CuIn2 (space group P-3m1) was studied in GGA-PBEsol, where its lattice constant a equals 3.321 Å, its lattice constant c equals 6.302 Å, its density equals 8.088 g/cm³ and its mean distance to the nearest neighbour equals 2.691 Å.